Simulation summary

Calculations on the Cr(Al) defect in w-AlN (charge -2, spin 5/2, about C3v symmetry, nucleus: N with 4 Al at 1.88 to 1.90 Å, 3.22 Å from the atom with the most spin) with HSE yield a smallest-magnitude principal value of the ¹⁴N hyperfine tensor of 1.58 MHz, a ¹⁴N principal hyperfine coupling constant (middle by magnitude) of 1.58 MHz, a largest-magnitude principal value of the ¹⁴N hyperfine tensor of 2.37 MHz and a core-polarization contribution to the ¹⁴N isotropic hyperfine coupling constant of -0.09 MHz.
With HSE, we obtain for C on B's site next to C on N's site in BN (F-43m) (charge +1, spin 1/2, about Cs symmetry, nucleus: N with 4 B at 1.55 to 1.59 Å, 2.52 Å from the atom with the most spin, mean of 2 alike) a smallest-magnitude principal value of the ¹⁴N hyperfine tensor of 1.78 MHz, a ¹⁴N principal hyperfine coupling constant (middle by magnitude) of 1.82 MHz, a largest-magnitude principal value of the ¹⁴N hyperfine tensor of 12.6 MHz and a core-polarization contribution to the ¹⁴N isotropic hyperfine coupling constant of -3.50 MHz.